Simulation summary

[r²SCAN+rVV10//rev-vdW-DF2] reaction Ru(Me-amd)2(CO)2* → Ru(Me-amd)2(CO)* + CO* on Ru(10-15) precovered with 5.9 Al per nm², 1.69 nm² cell, Me-amd: N,N'-dimethylacetamidinate (remark: the same calculation in rev-vdW-DF2 missed its lab check on clean surfaces' barriers; only an estimate, as no saddle converged; it binds differently on the clean surface; further bonds break past the saddle): ΔE_TS relative to the clean surface (gas-phase reference for both) = 1.60 eV
[RPBE//rev-vdW-DF2] the reaction Ir(EtCp)(cod)* + O* → Ir(cyclo[CCH2CH2CHCHCH2CH2CH])(EtCp)* + OH* on Ir(111) precovered with 5.0 O per nm², 1.61 nm² cell, cod: 1,5-cyclooctadiene (remark: a lower path, on which other bonds change too, may exist; only an estimate, as no saddle converged; the clean surface's cell may differ in width): ΔE_TS relative to the clean surface (gas-phase reference for both) = 0.44 eV
[r²SCAN+rVV10//rev-vdW-DF2] reaction MoO2(acac)2* → MoO2(acac)* + acac* on Mo(110) precovered with 14.3 Zn per nm², 1.75 nm² cell, acac: acetylacetonate (remark: the same calculation in rev-vdW-DF2 missed its lab check on clean surfaces' barriers; DFT didn't follow the whole path; it binds differently on the clean surface): ΔE_TS relative to the clean surface (gas-phase reference for both) = 5.25 eV